DFT results

Formula & experiment & Method & Remark & Result \\
\hline
Na (110)/SiC (10$\bar{1}$0) (4H structure) & - & r²SCAN+rVV10 with HSE06 band edges & - & barrier height Φ$_{Bn}$ 1.64 eV \\
Pnma TiSi(001) on I41/amd YVO4(100) & - & r²SCAN+rVV10 & this method failed a lab check: work of separation & interface separation energy 1.48 J m⁻² \\
VNi$_3$ (101) [I4/mmm] on top of MgO (100) [Fm$\bar{3}$m] & - & r²SCAN+rVV10 & - & minimum atom–atom distance between film and substrate 1.99 angstrom; interface dipole (ID) 1.81 eV \\
Rh on Ge(001) & Rh on Ge: Schottky barrier for electrons = 0.4 eV (300 K, n-type; average where reported values spread) & r²SCAN with HSE06 band edges & - & barrier height Φ$_{Bn}$ 0.66 eV; barrier height Φ$_{Bp}$ 0.00 eV \\
Sn (100)/VC (001) (rock salt type) & - & r²SCAN+rVV10 & - & work of interfacial separation per unit area 0.98 J m⁻²; work of adhesion (capped at twice the metal surface energy) 0.98 J m⁻²; contact angle 50 degrees; interface distance d$_{int}$ 2.45 angstrom \\
V$_3$B$_2$ (100) [P4/mbm] on top of Bi$_2$Te$_3$ (0001) [R$\bar{3}$m] & - & r²SCAN+rVV10 & this method failed a lab check: work of separation & interface separation energy 2.01 J m⁻² \\
PtGe (101) [Pnma] on top of LaAlO$_3$ (110) [Pm$\bar{3}$m] & - & r²SCAN+rVV10 & - & minimum atom–atom distance between film and substrate 1.86 angstrom; interface dipole (ID) 1.14 eV \\
Al$_2$O$_3$ covered by Zr$_3$Si & - & r²SCAN with HSE06 band edges & a learned potential made the glass; doubtful & barrier height Φ$_{Bp}$ 4.763 eV \\
K$_2$Se$_3$ (010) [Cmc2$_1$] on top of SnO (001) [P4/nmm] & - & r²SCAN+rVV10 & - & interface separation energy 0.26 J m⁻²; minimum atom–atom distance between film and substrate 3.73 angstrom; interface dipole (ID) -0.81 eV \\
LaGe/InAs (001) Schottky contact & - & r2SCAN meta-GGA & - & interfacial energy -0.58 J m⁻² \\
SiO$_2$ covered by Pt$_3$Rh & - & r2SCAN meta-GGA & a learned potential made the glass & effective work function (EWF) 5.162 eV; workfunction of the detached gate metal 5.305 eV; unrelaxed work of separation 0.541 J m⁻² \\
GeTe (111) [Fm$\bar{3}$m] on BaCu$_2$Se$_2$ (101) [Pnma] & - & r²SCAN+rVV10 with HSE06 band edges & - & barrier height for holes going from GeTe to BaCu$_2$Se$_2$ 0.68 eV; barrier height for electrons going from BaCu$_2$Se$_2$ to GeTe -0.72 eV \\